{"formula": "o-HfO2", "sg": "Pca2_1", "case": "pair made of a scandium substitutional on hafnium and a magnesium substitutional on hafnium (ScHf–MgHf), charge 0, spin 1/2, about C1 symmetry, nucleus: Hf with 7 O at 2.05 to 2.21 Å, 2.16 Å from the atom with the most spin", "xc": "PBEsol on HSE06 geometries", "remark": "a lower, rearranged state exists; the electron may be partly the host's own; the isotropic part lacks core polarization", "isotropic ¹⁷⁷Hf hyperfine coupling a [MHz]": -14.5, "axial ¹⁷⁷Hf hyperfine coupling b (A∥ = a + 2b) [MHz]": 0.61}